First-principles data

amorphous Si<sub>3</sub>N<sub>4</sub> with 4.3 NH<sub>2</sub>/nm² and 4.3 NH/nm², band of the symmetric C-H stretch of CH3 bonded to N (the higher in wavenumber of 2 such; one mode per cell) at the reacting site after the step N-H* + Hf(NMe2)4 → N-Hf(NMe2)3* + HNMe2, simulation cell of 1.2 nm²
functional: DFT (PBEsol)
remark: not checked against measurements; one small patch, and a learned potential made the glass; the product may have lower forms
infrared intensity per cell for polarization perpendicular to the surface: 30 km/mol

hydroxylated β-Ga2O3(010), with 5.8 terminal OH and 5.8 bridging OH per nm², Cl atom (bonded to Ga of the surface; accepting 3 H bonds from O) of reacted HCl (split into Cl (on Ga) and H (on O)), coverage 0.73 per nm²
functional: PBEsol ΔSCF on r2SCAN+rVV10 geometries
remark: its lab check passed, but had no case like this; other products may be lower
E<sub>B</sub>(Cl 2p3/2) (adsorbate-free surface E<sub>vac</sub> = 0, calibrated to one experimental line): 203.38 eV

otherwise adsorbate-free Si<sub>0.5</sub>Ge<sub>0.5</sub>(001) 2×1 surface, epitaxially strained to Si (−2.0%), reaction AlCl2* → AlCl* + Cl* (decomposition of an adsorbed fragment; the group's Cl moves to a surface Si atom that is two bonds from its site, and its Al atom bonds to a surface Si atom that is bonded to its site) at the two atoms of one dimer (Si-AlCl2 and Si-Cl), surface supercell of 2.36 nm²
functional: HSE06-D3(BJ)//r2SCAN+rVV10
remark: not checked against measurements; one random arrangement of the alloy; the surface rearranged as it relaxed
energy of the products relative to the reactants: 0.11 eV
reaction energy for forming the product at the most favorable site found: -0.20 eV

Pca2_1 ZrO<sub>2</sub> (001) slab in vacuum (6 cation layers), polar axis c, 1×2 cell, with 2 × (OH⁻ added on the positive face and H⁺ added on the negative face), doped with 2 N for O and 1 O vacancy per 53 Å² cell, dopants in the middle layers
functional: r2SCAN+rVV10
remark: not checked against measurements; the doped film is only metastable
mean doping-induced bond-vector change in cation layer 1 from the positive polar face: 0.05 Å
mean doping-induced bond-vector change in cation layer 2 from the positive polar face: 0.06 Å
mean doping-induced bond-vector change in cation layer 3 from the positive polar face: 0.11 Å
mean doping-induced bond-vector change in cation layer 4 from the positive polar face: 0.26 Å
mean doping-induced bond-vector change in cation layer 5 from the positive polar face: 0.41 Å
mean doping-induced bond-vector change in cation layer 6 from the positive polar face: 0.36 Å

the gas-phase protolysis SiH3OCH3 + H2 → SiH4 + CH3OH
functional: PW6B95-D3(BJ)//ωB97X-D3(BJ)
remark: the same calculation in ωB97M-V missed its lab check on activation energies
activation enthalpy at 298 K relative to the separated reactants on the singlet surface: 210.5 kJ mol⁻¹

ferroelectric LiO<sub>3</sub>Ta (R3c, #161), Sr dopant on a Ta site
functional: hybrid DFT (HSE06)
remark: the host's gap is unsure
transition level ε(+1/+3) measured from the VBM: 1.33 eV
transition level ε(+1/+3) measured down from the CBM: 4.10 eV
transition level ε(−3/+1) measured from the VBM: 1.77 eV
transition level ε(−3/+1) measured down from the CBM: 3.65 eV

monoclinic HfO2 (P21/c), Ba on Hf's site next to F on O's site, charge -1, on the O site with 3 Hf at 2.04 to 2.14 Å, atom: Ba with 6 O at 2.36 to 2.60 Å and 1 F at 2.42 Å, part of the defect
functional: r2SCAN ΔSCF
remark: such values missed their lab check, which had only other elements
ΔE<sub>B</sub>(Ba 3d) relative to Ba_Hf (q = -2): 0.51 eV
initial-state component of the Ba 3d XPS chemical shift, referenced to barium substituting for hafnium in the -2 charge state: 0.46 eV
final-state screening term in ΔE<sub>B</sub>(Ba 3d) relative to Ba_Hf(q = -2): 0.05 eV

Al diffusion in bulk fcc Rh
functional: DFT (PBEsol)
remark: the same calculation in r2SCAN missed its lab check
energy barrier for migration of the pair formed by Al on a Rh site and a Rh vacancy: 1.81 eV